Computed values

Compound	System	Theory	Remark	Energy of reaction for ligand uptake [eV]
a-HfO2 surface, F surface density 6.7 nm⁻²	reaction Hf* + pyridine(g) → Hf(py)* (py = pyridine) at a top Hf atom (originally bonded to 5 F and 1 O), surface area of 1.19 nm² per cell	rev-vdW-DF2//r²SCAN+rVV10	not checked against measurements; a state may be metastable; one patch of a glass that a learned potential made; the surface is metastable, as it has a lower form	-1.08
MgF2(110)	reaction Mg* + NH3(g) → Mg(NH3)* at a top Mg atom (originally bonded to 5 F), 1.58 nm² cell	RPBE//r²SCAN+rVV10	not checked against measurements	-0.89
glassy AlF3	reaction AlCl2* + F* + SiCl4(g) → AlCl3* + SiFCl3(g) at a top Al atom (originally bonded to 5 F), surface area of 1.39 nm² per cell	ωB97M-V//r²SCAN+rVV10	not checked against measurements; a state may be metastable; one site of one small amorphous model	0.34
fluorinated monoclinic HfO2(-111), with 18.3 F per nm²	reaction HfH* + F* + H2(g) → HfH2* + HF(g) at a top Hf atom (originally bonded to already come out onto the surface, 6.3 Å from its site, and has 6 F), in a rebuilt form of the surface, 1.31 nm² cell	HSE06-D3(BJ)//r²SCAN+rVV10	not checked against measurements; the surface has many rebuilt forms, and lower ones may exist; the surface is metastable, as it has a lower form	1.87